First-principles data

compound, symmetry, case, functional, result
tetragonal SnCaTe2, "P4/nmm, #129", "temperature: 300, bands: hse06, carriers: holes, doping: 19", phonons at Γ and the response to a field (r²SCAN+rVV10), polar phonon's effective energy 16 meV
cubic Mg4B6O13(110) surface, "I-43m, #217", -, DFT-r2SCAN, ionization potential 7.43 eV